Q: What does GGA-PBEsol give for orthorhombic Ba5SSe4 (space group Immm) (+2.4% [010] uniaxial strain)?
A: The lowest optical phonon at the zone centre (negative if imaginary) is 47.29 cm⁻¹, the mean electronic relative permittivity is 5.345 and the long-wavelength refractive index (mean over directions) is 2.312.

Q: What does MN15-L give for MgHgSi2P4 (space group I-4)?
A: The hole mass (harmonic mean over directions) is 0.739 m_e.

Task: estimate the revPBE0 result for tetragonal barium peroxide (+0.75% [001] uniaxial strain).
Answer: calculated band gap 4.70 eV

Task: estimate the GGA-PBEsol result for tetragonal NaLi2AgI4 (space group I-42m) (-3% [110] uniaxial strain).
Answer: volume 34.7 Å³/atom

Task: estimate the SevenNet-0 (machine-learned potential) result for rhombohedral Sc2CS (space group R3m) (-1% (0001) biaxial strain) (remark: without LO-TO splitting).
Answer: top optical phonon 509 cm-1

Task: estimate the HSE06 hybrid DFT result for tetragonal Co2RuAl3 (space group P4/mmm) (remark: without LO-TO splitting).
Answer: top optical phonon 432 cm-1

Task: estimate the HISS result for RuNi3Al4 (space group P4/mmm).
Answer: lowest optical phonon at the zone centre (negative if imaginary) 110.3 cm⁻¹

Task: estimate the HSE06 hybrid DFT result for rhombohedral HfTeH2 (space group R3m).
Answer: calculated band gap 0.82 eV

Task: estimate the DD-r2SCANH result for monoclinic KHClI (space group Pm) (at p = 4 GPa).
Answer: calculated smallest direct gap 6.105 eV

Q: What does r2SCAN meta-GGA give for rhombohedral RuPt2Al4 (space group R-3m)?
A: The volume is 15.1 Å³/atom.

Q: What does HSE06 hybrid DFT give for rhombohedral In (indium) (space group R-3m)?
A: The density of states within about 0.4 eV of the Fermi level is 0.335 states/eV per atom.

Q: What does DFT-LDA give for tetragonal BeZn3Te4 (space group P-4m2) (-1.2% (100) biaxial strain)?
A: The energy relative to the unstrained cell is 2.795 meV/atom and the mean in-plane stress, positive in tension is -1.384 GPa.